Relaxed structures from a DFT study of Ag on Zn's site in MgZn3Se4 (P-43m)

They can include metastable forms and reference structures, such as a clean host or a free molecule. Learned potentials proposed many of the starting structures, and made any amorphous part.

A periodic cell (AgMg6Se24Zn17, charge +1, net moment 2 μB), relaxed in DD-RSH-CAM:
48
Lattice="-5.7376 -5.7376 5.7376 -5.7376 5.7376 5.7376 -5.7376 0 -11.4751" pbc="T T T"
Se -7.205 -1.441 -10.005
Se -10.031 -1.483 -7.179
Se -7.367 1.456 -7.163
Zn -8.518 -2.838 -5.787
Mg -5.706 0.05 -5.78
Mg -11.504 -5.684 -5.692
Mg -11.468 -0.029 -5.713
Zn -8.701 2.902 -5.689
Se -9.847 -4.282 -4.306
Se -7.145 -1.432 -4.317
Se -10.049 1.444 -4.252
Ag -11.477 -2.933 -2.874
Zn -8.532 0.039 -2.93
Zn -2.867 -0.014 -2.868
Zn -11.476 2.896 -2.869
Se -4.277 -1.464 -1.463
Se -9.878 -1.441 -1.451
Se -12.905 1.447 -1.487
Se -7.196 1.475 -1.462
Se -10.009 4.296 -1.471
Zn -8.531 -2.932 0.029
Mg -11.493 -0.025 -0.019
Mg -5.75 -0.011 -0.02
Zn -8.613 2.878 -0.002
Se -12.921 -1.489 1.444
Se -10.013 1.433 1.425
Se -10 -4.276 1.456
Se -7.197 -1.451 1.465
Se -4.332 1.455 1.464
Se -7.2 4.271 1.464
Zn -2.945 -0.032 2.832
Zn -11.447 2.87 2.844
Zn -11.458 -2.88 2.863
Zn -5.756 -2.876 2.873
Zn -14.267 -0.035 2.902
Zn -8.609 0.006 2.869
Zn -5.767 2.868 2.892
Se -7.212 -4.273 4.283
Se -10.023 -1.45 4.272
Se -7.202 1.431 4.312
Se -12.881 1.454 4.27
Se -4.336 4.306 4.315
Zn -8.682 -2.925 5.707
Zn -8.601 2.878 5.737
Mg -11.467 -0.01 5.759
Se -7.343 -1.443 7.2
Se -10.022 1.48 7.198
Zn -8.687 0.043 8.664

A periodic cell (AgMg6Se24Zn17, charge -1), relaxed in DD-RSH-CAM:
48
Lattice="-5.7376 -5.7376 5.7376 -5.7376 5.7376 5.7376 -5.7376 0 -11.4751" pbc="T T T"
Zn -8.632 -0.022 -8.565
Se -10.036 -1.49 -7.162
Se -7.279 1.378 -7.134
Zn -8.586 -2.905 -5.727
Mg -5.753 0 -5.745
Zn -8.63 2.831 -5.749
Se -9.934 -4.36 -4.342
Se -7.186 -1.467 -4.266
Se -10.032 1.453 -4.257
Ag -11.476 -2.865 -2.871
Zn -5.749 -2.869 -2.853
Zn -2.869 -0.003 -2.869
Zn -11.476 2.87 -2.869
Zn -8.589 0.006 -2.849
Se -7.199 -4.29 -1.454
Se -12.922 1.454 -1.482
Se -7.163 1.491 -1.466
Se -10.01 4.288 -1.466
Se -4.282 -1.454 -1.449
Se -9.923 -1.383 -1.385
Zn -8.587 -2.843 0.001
Mg -17.201 0 0.01
Mg -11.462 0.001 -0.01
Mg -5.746 0.005 0.005
Zn -8.611 2.87 -0.014
Se -9.994 -4.294 1.44
Se -12.918 -1.491 1.425
Se -7.197 4.281 1.45
Se -7.178 -1.452 1.492
Se -1.469 -1.451 1.468
Se -4.278 1.447 1.455
Se -10.021 1.481 1.468
Zn -11.457 -2.873 2.825
Zn -14.32 -0.022 2.828
Zn -5.758 -2.872 2.912
Zn -8.609 0.016 2.869
Zn -5.727 2.869 2.852
Se -10.039 -1.451 4.247
Se -7.221 -4.293 4.299
Se -7.194 1.482 4.268
Se -4.293 4.271 4.268
Zn -8.629 -2.843 5.735
Mg -11.471 0.006 5.735
Mg -5.757 0.002 5.749
Zn -8.604 2.871 5.749
Se -7.294 -1.384 7.123
Se -10.051 1.492 7.204
Zn -8.627 0.006 8.587

A periodic cell (AgMg6Se24Zn17, net moment 1 μB), relaxed in DD-RSH-CAM:
48
Lattice="-5.7376 -5.7376 5.7376 -5.7376 5.7376 5.7376 -5.7376 0 -11.4751" pbc="T T T"
Se -7.197 -1.434 -10.002
Se -9.994 -1.461 -7.185
Se -7.328 1.48 -7.112
Zn -8.516 -2.867 -5.794
Mg -5.72 0.045 -5.76
Mg -11.486 -5.699 -5.722
Mg -11.485 -0.042 -5.721
Zn -8.704 2.89 -5.673
Se -9.904 -4.27 -4.377
Se -7.158 -1.443 -4.302
Se -10.048 1.418 -4.238
Ag -11.476 -2.872 -2.866
Zn -8.588 -0.037 -2.862
Zn -2.871 -0.019 -2.871
Zn -11.473 2.881 -2.87
Zn -5.753 2.863 -2.896
Se -7.167 -4.275 -1.458
Se -12.894 1.422 -1.498
Se -7.204 1.464 -1.471
Se -10.014 4.305 -1.478
Se -9.906 -1.468 -1.357
Se -4.275 -1.462 -1.446
Mg -11.46 -0.028 -0.001
Mg -5.757 -0.007 -0.009
Zn -8.617 2.878 -0.018
Zn -8.529 -2.885 0.06
Se -10.015 1.466 1.448
Se -9.999 -4.277 1.468
Se -12.951 -1.461 1.454
Se -7.162 -1.45 1.508
Se -4.316 1.455 1.453
Se -7.201 4.272 1.451
Zn -5.72 -2.874 2.896
Zn -14.325 0.031 2.861
Zn -8.608 0.015 2.869
Zn -2.895 0.019 2.86
Zn -11.459 2.875 2.864
Zn -5.762 2.862 2.874
Se -10.051 -1.446 4.238
Se -7.212 -4.282 4.265
Se -7.199 1.449 4.306
Se -4.326 4.283 4.29
Zn -8.692 -2.904 5.668
Mg -11.469 -0.001 5.746
Zn -8.598 2.877 5.756
Se -7.329 -1.487 7.115
Se -10.01 1.46 7.208
Zn -8.63 -0.026 8.617

A periodic cell (AgMg6Se24Zn17, charge +1), relaxed in DD-RSH-CAM:
48
Lattice="-5.7376 -5.7376 5.7376 -5.7376 5.7376 5.7376 -5.7376 0 -11.4751" pbc="T T T"
Se -7.201 -1.412 -9.987
Se -9.98 -1.446 -7.197
Se -7.35 1.564 -7.095
Zn -8.47 -2.825 -5.841
Mg -5.712 0.08 -5.772
Zn -8.763 2.921 -5.629
Se -9.887 -4.173 -4.375
Se -7.141 -1.433 -4.319
Se -10.081 1.396 -4.225
Ag -11.487 -2.827 -2.863
Zn -8.587 -0.055 -2.895
Zn -2.875 -0.032 -2.87
Zn -11.485 2.899 -2.866
Zn -5.782 2.857 -2.892
Se -7.144 -4.268 -1.458
Se -12.888 1.397 -1.509
Se -7.235 1.441 -1.477
Se -10.027 4.325 -1.485
Se -4.273 -1.472 -1.447
Se -9.878 -1.542 -1.348
Mg -11.476 -0.053 0
Mg -5.76 -0.015 -0.019
Zn -8.627 2.884 -0.028
Zn -8.484 -2.941 0.11
Se -10.008 1.439 1.421
Se -10.013 -4.275 1.484
Se -7.157 -1.452 1.508
Se -12.988 -1.442 1.465
Se -4.346 1.465 1.459
Se -7.214 4.263 1.451
Zn -2.901 0.059 2.844
Zn -11.433 2.869 2.847
Zn -5.71 -2.88 2.888
Zn -8.614 0.001 2.87
Zn -14.329 0.066 2.896
Zn -5.792 2.862 2.892
Se -10.074 -1.452 4.23
Se -7.215 -4.274 4.251
Se -7.216 1.433 4.32
Se -4.356 4.304 4.318
Zn -8.747 -2.947 5.622
Mg -5.755 -0.062 5.746
Mg -5.779 -5.656 5.772
Mg -11.471 -0.012 5.758
Zn -8.596 2.883 5.763
Se -7.363 -1.55 7.094
Se -9.992 1.444 7.213
Zn -8.646 -0.052 8.633

A periodic cell (AgMg6Se24Zn17, charge +1), relaxed in DD-RSH-CAM:
48
Lattice="-5.7376 -5.7376 5.7376 -5.7376 5.7376 5.7376 -5.7376 0 -11.4751" pbc="T T T"
Se -7.21 -1.437 -9.995
Se -10.015 -1.478 -7.179
Se -7.384 1.482 -7.177
Zn -8.493 -2.824 -5.795
Mg -5.713 0.074 -5.796
Mg -11.519 -5.661 -5.675
Mg -11.486 -0.054 -5.711
Zn -8.738 2.916 -5.679
Se -9.849 -4.253 -4.29
Se -7.124 -1.424 -4.32
Se -10.059 1.426 -4.253
Ag -11.485 -2.855 -2.866
Zn -8.536 0.017 -2.932
Zn -2.876 -0.02 -2.869
Zn -11.483 2.886 -2.868
Zn -5.755 2.861 -2.881
Se -4.27 -1.47 -1.455
Se -12.91 1.427 -1.485
Se -7.214 1.472 -1.474
Se -10.02 4.301 -1.477
Se -9.841 -1.464 -1.432
Mg -11.486 -0.052 -0.022
Mg -5.768 -0.015 -0.03
Zn -8.629 2.875 -0.016
Zn -8.507 -2.934 0.074
Se -12.954 -1.48 1.446
Se -10.021 1.428 1.421
Se -10.014 -4.273 1.461
Se -7.183 -1.445 1.489
Se -4.352 1.458 1.451
Se -7.22 4.266 1.458
Zn -2.955 -0.01 2.818
Zn -11.437 2.865 2.846
Zn -5.736 -2.875 2.881
Zn -14.274 -0.01 2.922
Zn -8.615 0.011 2.87
Zn -5.79 2.864 2.892
Se -10.05 -1.445 4.248
Se -7.214 -4.27 4.278
Se -7.207 1.428 4.318
Se -12.876 1.458 4.287
Se -4.37 4.316 4.322
Zn -8.722 -2.93 5.664
Mg -11.462 -0.015 5.769
Zn -8.599 2.875 5.753
Se -7.389 -1.467 7.176
Se -10.017 1.474 7.212
Zn -8.694 0.018 8.667
